- AgIn2H7 (R-3m): DFT (r2SCAN) density ρ 5.160 g/cc, mean NN distance 1.902 Å, cell length a 3.816 Å, unit cell dimension c 26.37 Å, avg. 1NN shell distance (H site) 2.349 Å
- CuHfN2 (I41/amd): DFT-PBEsol N(E) within ~0.2 eV of EF 0.421 states/eV per atom
- post-perovskite MgGeO3, at p = 8 GPa: DFT (r2SCAN) electron effective mass 0.33 m_0
- Ag2InGaO4 (P-31m): hybrid DFT (HSE06) optical transition energy (median) 6.734 eV
- Fe2Pd3Ni3 (Pmmm): PBEsol+SOC N(E) within ~0.2 eV of EF 0.808 states/eV per atom, highest spin magnetic moment among all atomic sites 3.066 μ_B, largest absolute orbital contribution to an atom's magnetic moment 0.064 μ_B
- Ti2TaNbNi2Al10 (I4/mmm): MACE-MPA-0 (machine-learned potential) bulk modulus B 139 GPa
- Ti2Fe2Ir2SnAl (P-4m2): DFT-PBEsol N(E) within ~0.2 eV of EF 0.390 states/eV per atom, spin polarization P close to the Fermi level 85.39 %, highest spin magnetic moment among all atomic sites 0.608 μ_B
- KSnP (P63mc): HSE06@PBE calculated band gap Eg 1.4 eV
- Al2GeS (I-42d), at p = 4 GPa: DFT-PBEsol VRH shear modulus G 31.73 GPa, Young's modulus (Voigt–Reuss–Hill average) 84.41 GPa, elastic tensor component C11 105.5 GPa, elastic tensor component C12 73.98 GPa, elastic tensor component C13 67.64 GPa
- GaAl4N5 (I4/m), uniaxially strained by -4.5% along [100], zero transverse strain: mTASK harmonic mean of the directional hole effective masses 0.589 m_0
- MgFeIr2 (Fm-3m): DFT (r2SCAN) elastic tensor component C12 157.2 GPa, elastic tensor component C44 134.3 GPa, highest spin magnetic moment among all atomic sites 3.366 μ_B, polycrystalline Poisson's ratio ν (Hill average) 0.281, polycrystalline longitudinal sound velocity 5.042 km s⁻¹, vt (polycrystal) 2.784 km s⁻¹
- KInAs (C2/m), fixed RbInAs cell: TM calculated Eg (direct) 0.645 eV